With r²SCAN, we obtain for monoclinic Ca2YScSe4 (space group P2/m) an absorption cross section per unit volume of a small sphere in water from 400 to 700 nm of 11 μm²/μm³ and an absorption cross section per unit volume of a small sphere in water from 700 to 1350 nm of 28 μm²/μm³. With r²SCAN, we obtain for ZrV2Al5 (space group I4/mmm) an absorption cross section per unit volume of a small sphere in water from 400 to 700 nm of 13 μm²/μm³ and an absorption cross section per unit volume of a small sphere in water from 700 to 1350 nm of 5.2 μm²/μm³. Calculations on monoclinic Pd6Cu2Sn (space group C2/m) with r²SCAN yield an absorption cross section per unit volume of a small sphere in water from 400 to 700 nm of 19 μm²/μm³ and an absorption cross section per unit volume of a small sphere in water from 700 to 1350 nm of 3.7 μm²/μm³. With r²SCAN, we obtain for tetragonal La2Rh4AgSn3 (space group P-4m2) an absorption cross section per unit volume of a small sphere in water from 400 to 700 nm of 19 μm²/μm³ and an absorption cross section per unit volume of a small sphere in water from 700 to 1350 nm of 6.3 μm²/μm³. With r²SCAN, we obtain for tetragonal PdCuZnAl (space group P4mm) an absorption cross section per unit volume of a small sphere in water from 400 to 700 nm of 27 μm²/μm³ and an absorption cross section per unit volume of a small sphere in water from 700 to 1350 nm of 2.7 μm²/μm³. Calculations on hexagonal BaSn5 (space group P6/mmm) with r²SCAN yield an absorption cross section per unit volume of a small sphere in water from 400 to 700 nm of 8.9 μm²/μm³ and an absorption cross section per unit volume of a small sphere in water from 700 to 1350 nm of 2.7 μm²/μm³. With r²SCAN, we obtain for tetragonal ScZrPd6 (space group P4/mmm) an absorption cross section per unit volume of a small sphere in water from 400 to 700 nm of 7.5 μm²/μm³ and an absorption cross section per unit volume of a small sphere in water from 700 to 1350 nm of 1.4 μm²/μm³. With r2SCAN+rVV10, we obtain for trigonal Ca3Cu2Ge2P4 (space group P-3m1) an absorption cross section per unit volume of a small sphere in water from 400 to 700 nm of 6.5 μm²/μm³ and an absorption cross section per unit volume of a small sphere in water from 700 to 1350 nm of 0.78 μm²/μm³. With r²SCAN, we obtain for BaRhIrGe2 (space group I-4m2) an absorption cross section per unit volume of a small sphere in water from 400 to 700 nm of 17 μm²/μm³ and an absorption cross section per unit volume of a small sphere in water from 700 to 1350 nm of 5.5 μm²/μm³. With r²SCAN, we obtain for SrYNi2As2 (space group P-3m1) an absorption cross section per unit volume of a small sphere in water from 400 to 700 nm of 24 μm²/μm³ and an absorption cross section per unit volume of a small sphere in water from 700 to 1350 nm of 8.8 μm²/μm³. Calculations on tetragonal Zr2NbGa (space group P4/mmm) with r²SCAN yield an absorption cross section per unit volume of a small sphere in water from 400 to 700 nm of 12 μm²/μm³ and an absorption cross section per unit volume of a small sphere in water from 700 to 1350 nm of 5.5 μm²/μm³. With r²SCAN, we obtain for tetragonal LaNi2Sn2 (space group P4/nmm) an absorption cross section per unit volume of a small sphere in water from 400 to 700 nm of 19 μm²/μm³ and an absorption cross section per unit volume of a small sphere in water from 700 to 1350 nm of 8.4 μm²/μm³. With r²SCAN, we obtain for cubic TiAl12 (space group Im-3) an absorption cross section per unit volume of a small sphere in water from 400 to 700 nm of 6.9 μm²/μm³ and an absorption cross section per unit volume of a small sphere in water from 700 to 1350 nm of 1.9 μm²/μm³. With r²SCAN, we obtain for Ca2Ni2Au (space group Immm) an absorption cross section per unit volume of a small sphere in water from 400 to 700 nm of 18 μm²/μm³ and an absorption cross section per unit volume of a small sphere in water from 700 to 1350 nm of 6.8 μm²/μm³. With r²SCAN, we obtain for monoclinic ZnIn8Sn2 (space group C2/m) an absorption cross section per unit volume of a small sphere in water from 400 to 700 nm of 4.2 μm²/μm³ and an absorption cross section per unit volume of a small sphere in water from 700 to 1350 nm of 1.2 μm²/μm³. Calculations on monoclinic Y4SiSbTe2 (space group P2/m) with r2SCAN+rVV10 yield an absorption cross section per unit volume of a small sphere in water from 400 to 700 nm of 14 μm²/μm³ and an absorption cross section per unit volume of a small sphere in water from 700 to 1350 nm of 4.6 μm²/μm³. With r²SCAN, we obtain for Ca2AgAu3Ge4 (space group P-4m2) an absorption cross section per unit volume of a small sphere in water from 400 to 700 nm of 24 μm²/μm³ and an absorption cross section per unit volume of a small sphere in water from 700 to 1350 nm of 5.4 μm²/μm³. With r²SCAN, we obtain for CaMgCu2Ge2 (space group P-3m1) an absorption cross section per unit volume of a small sphere in water from 400 to 700 nm of 16 μm²/μm³ and an absorption cross section per unit volume of a small sphere in water from 700 to 1350 nm of 8.9 μm²/μm³. Calculations on CuNiSe3 (space group C2/m) with r²SCAN yield an absorption cross section per unit volume of a small sphere in water from 400 to 700 nm of 22 μm²/μm³ and an absorption cross section per unit volume of a small sphere in water from 700 to 1350 nm of 4.5 μm²/μm³. With r²SCAN, we obtain for fluorite-type NbH2 (space group Fm-3m) an absorption cross section per unit volume of a small sphere in water from 400 to 700 nm of 16 μm²/μm³ and an absorption cross section per unit volume of a small sphere in water from 700 to 1350 nm of 7.0 μm²/μm³. With r²SCAN, we obtain for monoclinic SrZnIn (space group C2/m) an absorption cross section per unit volume of a small sphere in water from 400 to 700 nm of 17 μm²/μm³ and an absorption cross section per unit volume of a small sphere in water from 700 to 1350 nm of 4.9 μm²/μm³. With r²SCAN, we obtain for YScPtCu (space group Amm2) an absorption cross section per unit volume of a small sphere in water from 400 to 700 nm of 24 μm²/μm³ and an absorption cross section per unit volume of a small sphere in water from 700 to 1350 nm of 5.2 μm²/μm³. With r²SCAN, we obtain for hexagonal YbCN3H3 (space group P63/m) an absorption cross section per unit volume of a small sphere in water from 400 to 700 nm of 10 μm²/μm³ and an absorption cross section per unit volume of a small sphere in water from 700 to 1350 nm of 4.2 μm²/μm³. With r²SCAN, we obtain for cubic ScZrFeRu (space group F-43m) an absorption cross section per unit volume of a small sphere in water from 400 to 700 nm of 10 μm²/μm³ and an absorption cross section per unit volume of a small sphere in water from 700 to 1350 nm of 5.7 μm²/μm³.